Formula  Symmetry  Case  Theory  Remark  Result
HfZrAg  No. 107  (110) facet, t_film = 11.3 Å  LDA  -  DOS near EF (about ±0.2 eV) 1.168 states/eV per atom
RhPd5  No. 123  (110) facet, t_film = 5.8 Å  r2SCAN  doubtful  DOS near EF (about ±0.2 eV) 2.030 states/eV per atom
IrCu  No. 12  (100) facet, t_film = 4.3 Å  PBEsol  -  DOS near EF (about ±0.2 eV) 1.576 states/eV per atom
Co2Pt  -  (110) film, about 7 Å thick ({100} on the underlying cubic axes), with Fe for the outermost Co  AM05  -  DOS near EF (about ±0.2 eV) 1.208 states/eV per atom; spin polarization P close to the Fermi level -54.74 %; largest local spin magnetic moment μ_spin 2.928 μB
FePt2Ni6  No. 12  (001) facet, t_film = 7.2 Å  PBEsol  -  DOS near EF (about ±0.2 eV) 1.268 states/eV per atom; spin polarization P close to the Fermi level -64.80 %; largest local spin magnetic moment μ_spin 2.876 μB
Hf2WTiC4  R3m  (11-20) surface, 6.3 Å film  HSE12s  -  DOS near EF (about ±0.2 eV) 0.269 states/eV per atom
Mg2Zn3Al2  C2/m  -  OFR2  -  DOS near EF (about ±0.2 eV) 0.306 states/eV per atom
CoPt2Cu4  No. 71  (100) facet, t_film = 6.7 Å  WC  -  DOS near EF (about ±0.2 eV) 0.853 states/eV per atom; spin polarization P close to the Fermi level -60.75 %; largest local spin magnetic moment μ_spin 1.985 μB